## glassy aluminum tin indium oxide (Al0.38Sn0.35In0.27O1.675)
r2SCAN+rVV10 results
remark: a learned potential made the glass; this method failed its lab check; its conductivities tend to be low
κAF at 300 K: 0.821 W/m·K
thermal diffusivity coefficient at 300 K: 0.333 mm²/s

## glassy Si0.579C0.126N0.295:H (5 at.% H, mass density 2.424 g cm⁻³)
r2SCAN+rVV10 results
remark: a learned potential made the glass; this method failed its lab check; its conductivities tend to be low
κAF at 300 K: 0.881 W/m·K
thermal diffusivity coefficient at 300 K: 0.490 mm²/s

## amorphous Hf67Si27Zr6 oxide
r2SCAN+rVV10 results
remark: a learned potential made the glass; this method failed its lab check; its conductivities tend to be low
κAF at 300 K: 0.681 W/m·K
thermal diffusivity coefficient at 300 K: 0.298 mm²/s

## glassy Si-Al-O (cation ratio Si:Al = 76:24)
r2SCAN+rVV10 results
remark: a learned potential made the glass; the cells have voids; this method failed its lab check; its conductivities tend to be low
κAF at 300 K: 0.901 W/m·K
thermal diffusivity coefficient at 300 K: 0.526 mm²/s